Simulation summary

Calculations on rocksalt rubidium fluoride in Fm-3m, cubic (biaxial ε∥ = -2%, (110) plane) with PBE yield a lowest optical-branch frequency at the BZ center (negative for an imaginary mode) of 130.9 cm^-1. With PET-OMat-S (machine-learned potential), we obtain for AlGaCu2Se4 in I-4, tetragonal a formation enthalpy of -0.55 eV atom⁻¹.